Task: estimate the HSE06 on r²SCAN geometries result for an O atom (bonded to 4 Zn; 3.17 Å from the defect) at an O vacancy (charge 0; the missing O was bonded to 4 Zn; nearest metals Zn at 1.7 Å, Zn at 1.7 Å, Zn at 1.8 Å, Zn at 2.4 Å and Zn at 3.2 Å) in amorphous In-Zn oxide (In:Zn = 1:5) (remark: such values missed their lab check; a learned potential made the glass).
Answer: quadrupole coupling C_Q of ¹⁷O 2.73 MHz

Q: What does HSE06 (relaxed in HSE06) give for a single F-for-O substitution in amorphous-phase InGaZnO4 (local environment of the original O: three Zn–O bonds (1.92, 1.95, 2.22 Å), one In–O bond (2.09 Å)) (remark: a learned potential made the glass; not checked against measurements; one site in one model)?
A: The Fermi level, counted upwards from the conduction band minimum, at which the ion takes two electrons and parts into a neutral O vacancy and a distant ion (charge +1) is 0.40 eV.